r2SCAN+rVV10 run on Er2RhSi2B in Fddd finished: formation energy per atom = -0.83 eV/atom
rev-vdW-DF2 run on MoRe16OsAs42 in Cm, monoclinic finished: formation energy per atom = -0.06 eV/atom
r2SCAN+rVV10 run on SnMoO4F2 in P2_1/m, monoclinic finished: formation energy per atom = -2.23 eV/atom
r2SCAN+rVV10 run on La2O in P4/mmm, tetragonal finished: formation energy per atom = -2.06 eV/atom
r2SCAN+rVV10 run on WRe3ON7H4 in Pm, monoclinic, nonmagnetic calculation finished: formation energy per atom = -0.51 eV/atom
r2SCAN0 run on Cs15Ca16PdI16Br32 in Cm, monoclinic finished: formation energy per atom = -2.15 eV/atom
r2SCAN run on rutile TaO2 in P42/mnm finished: formation energy per atom = -2.81 eV/atom
r2SCAN run on Mg3VS4 in Cmmm finished: formation energy per atom = -1.55 eV/atom
r2SCAN+rVV10 run on AgHg2BSe4 in P1, no spin finished: formation energy per atom = -0.17 eV/atom
r2SCAN run on Ti6CN3 in P2_1/m, monoclinic finished: formation energy per atom = -1.39 eV/atom
r2SCAN run on OsBeSi in P3_112, trigonal finished: formation energy per atom = -0.50 eV/atom
r2SCAN run on kesterite-type copper magnesium tin selenide finished: formation energy per atom = -0.61 eV/atom